Calculated properties

Q: What does r2SCAN+U shifted to the HSE06 gap give for orthorhombic ScVF7 (Cmcm)?
A: The refractive index along the a axis at 589 nm is 1.57, the n (E ∥ b, λ = 589 nm) is 1.68 and the refractive index nc at 589 nm is 1.59.